Calculated properties

## CaIrO4 in P21/c
GGA-PBEsol results
lowest q = 0 optical phonon frequency ν_opt (minus sign if imaginary): -31.01 cm⁻¹

## Nb2Sn3 in Cmce
PET-OMat-S (machine-learned potential) results
lowest q = 0 optical phonon frequency ν_opt (minus sign if imaginary): 49.68 cm⁻¹

## Fe4Co5 in I4/mmm, #139
GGA-PBEsol results
lowest q = 0 optical phonon frequency ν_opt (minus sign if imaginary): 104.0 cm⁻¹

## CrRh2Co in I4/mmm, #139
GGA-PBEsol results
remark: doubtful
lowest q = 0 optical phonon frequency ν_opt (minus sign if imaginary): 147.1 cm⁻¹

## BaSrPtSi in R3m, #160
PET-MAD-S 1.6 (machine-learned potential) results
lowest q = 0 optical phonon frequency ν_opt (minus sign if imaginary): 60.15 cm⁻¹

## CaNiAsN in P4/nmm
MACE-MPA-0 (machine-learned potential) results
lowest q = 0 optical phonon frequency ν_opt (minus sign if imaginary): 100.6 cm⁻¹

## VW2GeSi5 in I4mm, #107
GGA-PBEsol results
lowest q = 0 optical phonon frequency ν_opt (minus sign if imaginary): 112.9 cm⁻¹

## Ni5Al in P-62m
MACE-MPA-0 (machine-learned potential) results
lowest q = 0 optical phonon frequency ν_opt (minus sign if imaginary): 136.3 cm⁻¹

## Hf4NbZn5 in P4/mmm, #123
MACE-MPA-0 (machine-learned potential) results
lowest q = 0 optical phonon frequency ν_opt (minus sign if imaginary): 52.94 cm⁻¹

## VNbCSn in P-6m2
GGA-PBEsol results
lowest q = 0 optical phonon frequency ν_opt (minus sign if imaginary): 75.99 cm⁻¹

## Hf4RuZn3 in P4/mmm, #123
GGA-PBEsol results
lowest q = 0 optical phonon frequency ν_opt (minus sign if imaginary): 56.34 cm⁻¹

## MnFe3CoNi in P4mm, #99
MACE-MPA-0 (machine-learned potential) results
lowest q = 0 optical phonon frequency ν_opt (minus sign if imaginary): 94.36 cm⁻¹

## Ti4MoIr5 in P4/mmm
GGA-PBEsol results
lowest q = 0 optical phonon frequency ν_opt (minus sign if imaginary): 42.94 cm⁻¹

## Ba2Ca3Ag2 in C2/m, #12
GGA-PBEsol results
lowest q = 0 optical phonon frequency ν_opt (minus sign if imaginary): 47.41 cm⁻¹

## silyl rubidium in P2_1/m, #11
GGA-PBEsol results
lowest q = 0 optical phonon frequency ν_opt (minus sign if imaginary): 48.59 cm⁻¹

## V11Ru in Immm
PET-MAD-S 1.6 (machine-learned potential) results
lowest q = 0 optical phonon frequency ν_opt (minus sign if imaginary): 157.1 cm⁻¹

## Y6AlTe2 in P-62m, #189
GGA-PBEsol results
lowest q = 0 optical phonon frequency ν_opt (minus sign if imaginary): 62.10 cm⁻¹

## Pd3Au3Ag in P6_3/m, #176
EAM (force field) results
lowest q = 0 optical phonon frequency ν_opt (minus sign if imaginary): 61.67 cm⁻¹

## Mn3Co in I4/mmm, #139
GGA-PBEsol results
remark: doubtful
lowest q = 0 optical phonon frequency ν_opt (minus sign if imaginary): 178.2 cm⁻¹

## Nb4NiInC2 in P-6m2
GGA-PBEsol results
lowest q = 0 optical phonon frequency ν_opt (minus sign if imaginary): 57.08 cm⁻¹

## ScCo2BSi in I4mm, #107
PET-OMat-S (machine-learned potential) results
lowest q = 0 optical phonon frequency ν_opt (minus sign if imaginary): 199.2 cm⁻¹

## Co3CuAl4 in P2/m, #10
GGA-PBEsol results
lowest q = 0 optical phonon frequency ν_opt (minus sign if imaginary): 98.89 cm⁻¹

## Au4Ag5In in C2/m
GGA-PBEsol results
lowest q = 0 optical phonon frequency ν_opt (minus sign if imaginary): 48.58 cm⁻¹

## Ti2VSi6 in C222, #21
SevenNet-0 (machine-learned potential) results
lowest q = 0 optical phonon frequency ν_opt (minus sign if imaginary): 117.0 cm⁻¹